Calculated properties

| Crystal | System | Method | Remark | Lower limit of log10 of the uptake rate on Mo(110) over that on bare Al2O3 (250 °C) | Lower limit of log10 of the uptake rate on Mo(110) over that on bare Al2O3 (400 °C) | Upper limit of log10 of the uptake rate on Mo(110) over that on bare Al2O3 (250 °C) | Upper limit of log10 of the uptake rate on Mo(110) over that on bare Al2O3 (400 °C) |
|---|---|---|---|---|---|---|---|
| bare Mo(110) versus bare amorphous Al2O3 | initial uptake of MoCl5 after the inhibitor (dimethylamino)trimethylsilane (100 Pa; a full layer wherever it stays), precursor at 10 Pa | transition-state theory on r2SCAN+rVV10 (no better than guessing on published processes) | this method missed its lab check on sticking probabilities; first steps on ideal surfaces, not a film's selectivity; one patch of a glass that a learned potential made; the limits are for a further step that takes 1 s or no time; this approach missed its lab check on selectivity; uptake on Mo(110) may be too high | 0.0 | 0.0 | 3.7 | 6.9 |